Calculated properties

Sr(OH)2 (strontium hydroxide) in #62, (100) surface, terminated by H over H and O by r²SCAN => displacement of surface hydrogen atoms away from the middle of the slab 0.00 Å
HfSe in #187, (0001) surface, terminated by half a plane of Se over Hf by r²SCAN => displacement of surface selenium atoms away from the middle of the slab -0.04 Å
RbNaTiO3 in #15, (10-1) surface, terminated by O over RbNaTiO by r²SCAN => displacement of surface oxygen atoms away from the middle of the slab 0.08 Å
Cd2GeP4 in #62, (001) surface, terminated by 2 P over 2 Cd by r²SCAN => displacement of surface phosphorus atoms away from the middle of the slab 0.19 Å